Simulation summary

crystal  space group  system  method  result
Bi2Fe3.5Al0.5O9  Pbam  random alloy  r²SCAN+U  E_mix 3.8 meV/atom; regular solution parameter Ω 0.131 eV per shared site; net spin magnetic moment per atom 0.00 μ_B/atom; mass per unit volume 6.34 g/cc; unit-cell volume increase over the Vegard value 0.0 %
MgSe0.756S0.244  F-43m  random alloy  r²SCAN+rVV10  E_mix 4.0 meV/atom; regular solution parameter Ω 0.043 eV per shared site; mass per unit volume 3.03 g/cc; unit-cell volume increase over the Vegard value -0.1 %